First-principles data

At the r2SCAN+rVV10 level, SSeZr (#11) shows a modulus of rigidity of 24 GPa and a Young's modulus of elasticity of 58 GPa. At the r2SCAN meta-GGA level, Al$_{3}$Hf$_{2}$Ni (#166) shows a modulus of rigidity of 104 GPa and a Young's modulus of elasticity of 251 GPa. At the r2SCAN meta-GGA level, SrCa3Hf4O12 (Pm) shows a modulus of rigidity of 99 GPa and a Young's modulus of elasticity of 249 GPa. At the r2SCAN meta-GGA level, Mg4ZnSe5 (P21) shows a modulus of rigidity of 19 GPa and a Young's modulus of elasticity of 51 GPa. At the r2SCAN meta-GGA level, L10 iron palladium (#123) shows a modulus of rigidity of 73 GPa and a Young's modulus of elasticity of 193 GPa. According to r2SCAN+U, GaVO$_{4}$ (gallium orthovanadate) (#12) has a modulus of rigidity of 58 GPa and a Young's modulus of elasticity of 155 GPa. At the r2SCAN meta-GGA level, zinc blende ZnTe shows a modulus of rigidity of 25 GPa and a Young's modulus of elasticity of 65 GPa. In the lab, ZnTe (F-43m) shows a shear modulus of 23.5 GPa and a Young's modulus of 61.1 GPa. At the r2SCAN meta-GGA level, YS$_{2}$ (yttrium disulfide) (#14) shows a modulus of rigidity of 48 GPa and a Young's modulus of elasticity of 120 GPa. According to r2SCAN meta-GGA, ordered Sc$_{1.5}$In$_{0.5}$N (#194) has a modulus of rigidity of 93 GPa and a Young's modulus of elasticity of 225 GPa. According to r2SCAN meta-GGA, Ba3Cr2Se6 (R-3c) has a modulus of rigidity of 27 GPa and a Young's modulus of elasticity of 69 GPa. At the r2SCAN meta-GGA level, MgZnSnO4 (Imma) shows a modulus of rigidity of 75 GPa and a Young's modulus of elasticity of 195 GPa. At the r2SCAN meta-GGA level, Ba2Ga3Sn (Fmmm) shows a modulus of rigidity of 34 GPa and a Young's modulus of elasticity of 80 GPa. At the r2SCAN+rVV10 level, AuBi$_{4}$Rh (#14) shows a modulus of rigidity of 25 GPa and a Young's modulus of elasticity of 68 GPa. According to r2SCAN meta-GGA, ordered BeGe$_{0.5}$Si$_{0.5}$N$_{2}$ (#7) has a modulus of rigidity of 171 GPa and a Young's modulus of elasticity of 409 GPa. According to r2SCAN meta-GGA, BSiY (#187) has a modulus of rigidity of 115 GPa and a Young's modulus of elasticity of 268 GPa. According to r2SCAN+rVV10, In$_{4}$Li$_{3}$Y (#166) has a modulus of rigidity of 13 GPa and a Young's modulus of elasticity of 36 GPa. According to r2SCAN meta-GGA, Pm2Au5 (Ibam) has a modulus of rigidity of 21 GPa and a Young's modulus of elasticity of 58 GPa. At the DFT (PBEsol) level, HgOZr$_{3}$ (#221) shows a modulus of rigidity of 9 GPa and a Young's modulus of elasticity of 27 GPa. At the r2SCAN+rVV10 level, GaGePSr$_{2}$ (#36) shows a modulus of rigidity of 31 GPa and a Young's modulus of elasticity of 75 GPa. At the r2SCAN meta-GGA level, Ca$_{2}$IrSr (#63) shows a modulus of rigidity of 16 GPa and a Young's modulus of elasticity of 40 GPa. According to r2SCAN+rVV10, tetragonal In2CuAsSe2 (I-4m2) has a modulus of rigidity of 24 GPa and a Young's modulus of elasticity of 65 GPa. According to r2SCAN meta-GGA, V2Ru3Si (Cmmm) has a modulus of rigidity of 126 GPa and a Young's modulus of elasticity of 326 GPa. According to r2SCAN meta-GGA, Co2Ni4Cu (R-3m) has a modulus of rigidity of 95 GPa and a Young's modulus of elasticity of 247 GPa. At the r2SCAN+rVV10 level, ZrTe (zirconium monotelluride) (#187) shows a modulus of rigidity of 61 GPa and a Young's modulus of elasticity of 152 GPa. According to r2SCAN meta-GGA, GeIrZr (#62) has a modulus of rigidity of 98 GPa and a Young's modulus of elasticity of 252 GPa. According to r2SCAN meta-GGA, orthorhombic perovskite sodium metatantalate (#62) has a modulus of rigidity of 103 GPa and a Young's modulus of elasticity of 247 GPa. At the r2SCAN meta-GGA level, Hf4FeN2 (Cmcm) shows a modulus of rigidity of 127 GPa and a Young's modulus of elasticity of 313 GPa. At the r2SCAN meta-GGA level, F$_{6}$MgPd (#148) shows a modulus of rigidity of 33 GPa and a Young's modulus of elasticity of 77 GPa. According to r2SCAN+U, Bi$_{2}$FeGaO$_{6}$ (#1) has a modulus of rigidity of 38 GPa and a Young's modulus of elasticity of 100 GPa. At the r2SCAN meta-GGA level, Ag$_{2}$CdGeS$_{4}$ (#82) shows a modulus of rigidity of 15 GPa and a Young's modulus of elasticity of 42 GPa. According to r2SCAN meta-GGA, O$_{8}$Rb$_{2}$TiV$_{2}$ (#100) has a modulus of rigidity of 19 GPa and a Young's modulus of elasticity of 49 GPa.